First-principles data

* wurtzite GaN doped with 33.3% Er on the cation sites, stress-free, one quasi-random Ga32Er16N48 cell: r2SCAN+rVV10 theoretical density 7.369 g cm⁻³, effective polar phonon frequency for E ⊥ c 495 cm-1, effective polar phonon frequency parallel to c 417 cm-1
* wz-GaN:Zn,Si with 8.33% Zn and 8.33% Si as percentages of all cation sites, (0001) film at 0% biaxial strain, one quasi-random Ga40Zn4Si4N48 cell: r2SCAN+rVV10 theoretical density 5.941 g cm⁻³, effective polar phonon frequency for E ⊥ c 551 cm-1, effective polar phonon frequency parallel to c 528 cm-1
* VSi$_{2}$ in #180, atomic site-swapping disorder, long-range order parameter 0.90, where 1 is ordered and 0 random: PBEsol calculated density 4.72 g cm⁻³, ΔV/V$_{0}$ vs. the defect-free crystal with equal site count (uncertainty ≥ 0.5 percentage points) 0.8 %
* Cr3Si in Pm-3n, randomly placed Cr atoms on Si sites, 6.2 per 100 lattice sites, or 25% of the Si sites: PBEsol calculated density 7.08 g cm⁻³, ΔV/V$_{0}$ vs. the defect-free crystal with equal site count (uncertainty ≥ 0.5 percentage points) 0.6 %
* NiSi in #62, germanium atoms randomly occupying silicon lattice sites, 12.0 per 100 lattice sites, or 24% of the Si sites: PBEsol calculated density 6.66 g cm⁻³, ΔV/V$_{0}$ vs. the defect-free crystal with equal site count (uncertainty ≥ 0.5 percentage points) 2.6 %
* wurtzite Ga$_{0.75}$Sc$_{0.25}$N doped with 16.7% In on the cation sites, stress-free, one quasi-random Ga28Sc12In8N48 cell: r2SCAN+rVV10 theoretical density 5.584 g cm⁻³, effective polar phonon frequency for E ⊥ c 525 cm-1, effective polar phonon frequency parallel to c 471 cm-1
* wz-GaN:Be,Sn with 12.5% Be and 12.5% Sn as percentages of all cation sites, stress-free, one quasi-random Ga36Be6Sn6N48 cell: r2SCAN+rVV10 theoretical density 6.055 g cm⁻³, effective polar phonon frequency for E ⊥ c 533 cm-1, effective polar phonon frequency parallel to c 512 cm-1
* Al$_{3}$Ti in #139, O atoms dispersed at random in the lattice interstices, D022 structure, 6.2 per 100 lattice sites: PBEsol calculated density 3.43 g cm⁻³, ΔV/V$_{0}$ vs. the defect-free crystal with equal site count (uncertainty ≥ 0.5 percentage points) 3.2 %
* TaC in #225, boron atoms randomly occupying carbon lattice sites, 12.0 per 100 lattice sites, or 24% of the C sites: PBEsol calculated density 14.3 g cm⁻³, ΔV/V$_{0}$ vs. the defect-free crystal with equal site count (uncertainty ≥ 0.5 percentage points) 2.0 %
* Y-Mo co-doped m-ZrO$_{2}$ (P21/c), 12.5 cat% Y and 6.25 cat% Mo, stress-free, one quasi-random Zr26Y4Mo2O64 cell: r2SCAN+rVV10 theoretical density 5.792 g cm⁻³, effective IR-active phonon frequency 334 cm-1
* wurtzite AlN doped with 16.7% In on the cation sites, (0001) film at -1% biaxial strain, one quasi-random Al40In8N48 cell: r2SCAN+rVV10 theoretical density 4.216 g cm⁻³, effective polar phonon frequency for E ⊥ c 646 cm-1, effective polar phonon frequency parallel to c 596 cm-1
* Pca2₁ Hf$_{0.5}$Zr$_{0.5}$O$_{2}$ with 6.25% Y on cation sites and 3.12% F on anion sites, stress-free, one quasi-random Hf15Zr15Y2O62F2 cell: r2SCAN+rVV10 theoretical density 8.045 g cm⁻³, effective IR-active phonon frequency 306 cm-1
* wurtzite-type GaN doped with magnesium on 8.33% of the cation sites and oxygen on 8.33% of the anion sites, stress-free, one quasi-random Ga44Mg4N44O4 cell: r2SCAN+rVV10 theoretical density 5.836 g cm⁻³, effective polar phonon frequency for E ⊥ c 544 cm-1, effective polar phonon frequency parallel to c 511 cm-1
* polar orthorhombic (Pca21) Hf0.5Zr0.5O2 with N on 1.56% of the anion sites and F on 1.56% of the anion sites, stress-free, one quasi-random Hf16Zr16O62NF cell: r2SCAN+rVV10 theoretical density 8.253 g cm⁻³, effective IR-active phonon frequency 311 cm-1
* Al$_{3}$Nb in #139, atomic site-swapping disorder, D022 structure, long-range order parameter 0.75, where 1 is ordered and 0 random: PBEsol calculated density 4.50 g cm⁻³, ΔV/V$_{0}$ vs. the defect-free crystal with equal site count (uncertainty ≥ 0.5 percentage points) 2.3 %
* wz-GaN:Be,Hf with 25% Be and 25% Hf as percentages of all cation sites, stress-free, one quasi-random Ga24Be12Hf12N48 cell: r2SCAN+rVV10 theoretical density 7.085 g cm⁻³, effective polar phonon frequency for E ⊥ c 514 cm-1, effective polar phonon frequency parallel to c 388 cm-1
* tetragonal P42/nmc ZrO$_{2}$ co-doped with Al on 6.25% of cation sites and F on 3.12% of anion sites, stress-free, one quasi-random Zr30Al2O62F2 cell: r2SCAN+rVV10 theoretical density 5.925 g cm⁻³, effective IR-active phonon frequency 231 cm-1
* polar orthorhombic (Pca21) Hf0.5Zr0.5O2 with Y on 12.5% of the cation sites and compensating vacancies on 3.12% of the O sites, (001) film at 0% biaxial strain, one quasi-random Hf14Zr14Y4O62 cell: r2SCAN+rVV10 theoretical density 7.772 g cm⁻³, effective IR-active phonon frequency 288 cm-1
* monoclinic (P21/c) HfO2 with N on 3.12% of the anion sites and F on 3.12% of the anion sites, stress-free, Hf32O60N2F2 cell: r2SCAN+rVV10 theoretical density 10.159 g cm⁻³, effective IR-active phonon frequency 348 cm-1
* polar orthorhombic Hf$_{0.5}$Zr$_{0.5}$O$_{2}$ (space group 29) with a cation-site Sn fraction of 6.25%, stress-free, one quasi-random Hf15Zr15Sn2O64 cell: r2SCAN+rVV10 theoretical density 8.219 g cm⁻³, effective IR-active phonon frequency 307 cm-1
* amorphous Zr61Ni39, without spin: PBEsol on rescaled r2SCAN cells (remark: not checked against measurements; a learned potential made the glass) mass density, ρ 7.41 g cm⁻³
* monoclinic (P21/c) Hf$_{0.5}$Zr$_{0.5}$O$_{2}$ where Gd occupies 6.25% of the cation sites and F occupies 3.12% of the anion sites, stress-free, one quasi-random Hf15Zr15Gd2O62F2 cell: r2SCAN+rVV10 theoretical density 7.953 g cm⁻³, effective IR-active phonon frequency 341 cm-1
* AuAl$_{2}$ in #225, aluminum atoms randomly occupying gold lattice sites, 5.8 per 100 lattice sites, or 17% of the Au sites: PBEsol calculated density 6.74 g cm⁻³, ΔV/V$_{0}$ vs. the defect-free crystal with equal site count (uncertainty ≥ 0.5 percentage points) 1.0 %
* polar orthorhombic (Pca21) Hf0.5Zr0.5O2 with Si on 6.25% of the cation sites and uncompensated vacancies on 3.12% of the O sites, stress-free, one quasi-random Hf15Zr15Si2O62 cell: r2SCAN+rVV10 (remark: the polar phase is strongly distorted) theoretical density 7.927 g cm⁻³, effective IR-active phonon frequency 286 cm-1
* Hf$_{0.5}$Zr$_{0.5}$O$_{2}$:Sr (6.25 cat%) in the monoclinic P21/c phase with compensating V_O on 3.12% of sites, clamped to the polar phase's (111) plane at 0% biaxial strain, in its own lowest orientation, one quasi-random Hf15Zr15Sr2O62 cell: r2SCAN+rVV10 (remark: the monoclinic phase is strongly distorted) theoretical density 7.567 g cm⁻³, effective IR-active phonon frequency 296 cm-1
* wurtzite AlN with Zn on 33.3% of the cation sites and V on 16.7% of the cation sites, stress-free, one quasi-random Al24Zn16V8N48 cell: r2SCAN+rVV10 theoretical density 4.370 g cm⁻³
* Y,Sc-codoped t-ZrO$_{2}$ (P42/nmc) with 6.25% Y and 6.25% Sc on the cation sublattice and 3.12% of O sites vacant for charge compensation, stress-free, one quasi-random Zr28Y2Sc2O62 cell: r2SCAN+rVV10 theoretical density 5.906 g cm⁻³, effective IR-active phonon frequency 250 cm-1
* wurtzite AlN doped with 8.33% La on the cation sites, (0001) film at -2% biaxial strain, one quasi-random Al44La4N48 cell: r2SCAN+rVV10 theoretical density 3.867 g cm⁻³, effective polar phonon frequency for E ⊥ c 614 cm-1, effective polar phonon frequency parallel to c 553 cm-1
* amorphous Ti42C17N41, without spin: r2SCAN (remark: not checked against measurements; a learned potential made the glass) mass density, ρ 4.28 g cm⁻³, density of states at the Fermi level 0.25 states/(eV atom)
* Ga-Nb co-doped m-HfO$_{2}$ (P21/c), 12.5 cat% Ga and 12.5 cat% Nb, stress-free, one quasi-random Hf24Ga4Nb4O64 cell: r2SCAN+rVV10 theoretical density 9.203 g cm⁻³, effective IR-active phonon frequency 331 cm-1
* wurtzite Al0.75Sc0.25N with B on 8.33% of the cation sites, (0001) film at +3% biaxial strain, one quasi-random Al32Sc12B4N48 cell: r2SCAN+rVV10 theoretical density 3.240 g cm⁻³, effective polar phonon frequency for E ⊥ c 578 cm-1, effective polar phonon frequency parallel to c 476 cm-1
* Al3Ir in P63/mmc, antisite disorder, long-range order parameter 0.00, where 1 is ordered and 0 random: PBEsol (remark: the perfect host distorts too; the lattice partly rebuilt itself on relaxing; a cell changed shape, which a film might not allow; not fully relaxed) calculated density 7.18 g cm⁻³, ΔV/V$_{0}$ vs. the defect-free crystal with equal site count (uncertainty ≥ 0.5 percentage points) 3.6 %